Computed values

PBEsol predicts that Ti-doped monoclinic ZrO2 (P21/c) with 9.38% of cation sites substituted (relaxed lattice parameters and positions (zero stress), one Zr29Ti3O64 SQS, no configurational averaging) (remark: not checked against measurements) has a mean electronic dielectric constant of 5.48.
CCSD(T)//ωB97X-D3(BJ) predicts that the gas-phase dissociative electron attachment e⁻ + Pd(allyl)F → PdF + allyl⁻ (remark: not checked against measurements) has a thermodynamic threshold energy at 0 K of 2.60 eV.
r2SCAN gives a Ga atom (bonded to 5 O; 3.58 Å from the defect) at an O vacancy (charge 0; the missing O was bonded to 1 In, 1 Ga and 2 Zn; nearest metals In at 1.4 Å, Zn at 1.8 Å, Zn at 2.6 Å, Ga at 3.0 Å and Ga at 3.6 Å) in a-In–Ga–Zn–O with cation ratio In:Ga:Zn = 3:1:2 (remark: not checked against measurements; a learned potential made the glass; with the core hole its sign may differ) a Ga 1s BE shift (initial state only) vs. mean Ga BE of the defect-free film of -0.19 eV and a change in the atom's initial-state Ga 1s binding energy on introducing the defect of -0.11 eV.
r2SCAN+rVV10 gives Ti-doped polar orthorhombic Hf0.5Zr0.5O2 (Pca2₁) with Ti on 6.25% of cation sites (biaxially strained (-2%) (001) film, single Hf15Zr15Ti2O64 SQS, coherent polarization reversal through the tetragonal structure) (remark: this method missed its lab check; real films switch at far lower fields) an intrinsic switching field from the maximum slope of the energy path, forward of 13.9 MV/cm and a backward intrinsic coercive field (maximum-slope estimate from the switching path) of 15.8 MV/cm.
HSE06 on r2SCAN+rVV10 geometries predicts that Te-doped brookite TiO2 (4 Te on Ti sites per 8 f.u.) (single quasirandom configuration, fully relaxed at zero pressure) (remark: the same calculation in r2SCAN+rVV10 missed its lab check; functionals give different forms of the rutile cell; these methods wrongly put other TiO2 phases below rutile; the brookite cell's phonons weren't tested) has an energy relative to rutile of -201.5 meV per formula unit.
r2SCAN gives the Σ11 [1-10] (995)_1/(-3 -3 13)_2 asymmetric tilt boundary in an fcc Cu bicrystal (remark: may depend on the cell's size) a largest interstitial void radius, measured to the nearest nucleus of 1.99 Å.
ωB97M-V/SMD//B3LYP-D4 with no outer waters gives the aqueous conversion of [Pb(C4H4O6)(H2O)] (distorted seesaw, singlet, ligand bound by 1 alcohol OH and 2 carboxyl O, protonated at alcohol O and coordinated alcohol O) to [Pb(C4H4O6)(H2O)2] (square pyramidal, singlet, ligand bound by 1 alcohol OH and 2 carboxyl O, protonated at alcohol O and coordinated alcohol O) (balanced by liquid water; ligand, in any protonation state: L-tartrate) (remark: not checked against measurements) a change in standard Gibbs free energy at 25 °C of 11.8 kJ mol⁻¹.
rev-vdW-DF2//r2SCAN+rVV10 gives the reaction La* + 3 F* + Hacac(g) → La vacancy + LaF2(acac)(g) + HF(g) at a top La atom (originally bonded to 9 F) on LaF3(0001) facet (surface area of 1.33 nm² per cell) (remark: r2SCAN+rVV10 missed its lab check on which materials etch) an overall reaction energy per atom removed of 4.97 eV.
r2SCAN+rVV10 predicts that the reaction O-H* + MoO2Cl2 → O-MoO2Cl* + HCl at a full inhibitor layer of acetylacetone (enol) (bound by Hacac + OH* → C5H7O2* + H2O; 0.7 per nm²) on methylated amorphous SiO2 with 2.8 Si-CH3/nm² and 1.4 OH/nm² (model of SiOCH) (A = 1.45 nm² per cell) (remark: one patch of a glass that a learned potential made; the slab may have a lower form) has a d(H–Cl) of the reacting pair at the TS of 1.40 Å, a d(Mo–O) of the reacting pair at the TS of 2.03 Å, a d(O–H) of the reacting pair at the TS of 1.48 Å and a d(Mo–Cl) of the reacting pair at the TS of 2.67 Å.
r2SCAN + spin-orbit coupling + Boltzmann transport predicts that L12 NbZn3 [Pm-3m] (remark: the same calculation in r2SCAN missed its lab check) has an EMFP at 295 K (ρλ product / phonon-limited resistivity) of 13.0 nm and an electronic mean free path at 295 K, weighted by contribution to the current of 13.9 nm.
optB88-vdW//rev-vdW-DF2 predicts that the reaction CH3C(CH)CH* → CH3CCH* + CH* on Mo(110) (remark: the same calculation in rev-vdW-DF2 missed its lab check) has an activation energy from the adsorbed reactant of 0.32 eV.
PBE0-D3(BJ) on a saddle from the learned potential OrbMol-v2 gives the gas-phase addition of NH3 to WO2Cl2 to form W(NH2O)(OH)Cl2 (remark: not checked against measurements; DFT didn't confirm this saddle; strong spin-orbit coupling is left out) an electronic energy of the transition structure in step 1 of the 2-step singlet mechanism referenced to the isolated reactants of 376.1 kJ mol⁻¹.